{"compound": "clean TiN(100) versus amorphous SiO2 with a surface OH density of 4.1 per nm²", "system": "initial uptake of trimethylindium with no inhibitor, precursor partial pressure 10 Pa", "method": "transition-state theory on r2SCAN+rVV10 (no better than guessing on published processes)", "remark": "this method missed its lab check on sticking probabilities; first steps on ideal surfaces, not a film's selectivity; one patch of a glass that a learned potential made; the limits are for a further step that takes 1 s or no time; the slab has a lower form; this approach missed its lab check on selectivity", "lower limit of lg(r_TiN(100)/r_SiO2) at 150 °C": -4.1, "lower limit of lg(r_TiN(100)/r_SiO2) at 250 °C": -6.8, "lower limit of lg(r_TiN(100)/r_SiO2) at 350 °C": -7.6, "upper limit of log10 of the uptake rate on TiN(100) over that on SiO2 at 150 °C": 0.0, "upper limit of log10 of the uptake rate on TiN(100) over that on SiO2 at 250 °C": 0.1, "upper limit of log10 of the uptake rate on TiN(100) over that on SiO2 at 350 °C": 0.4}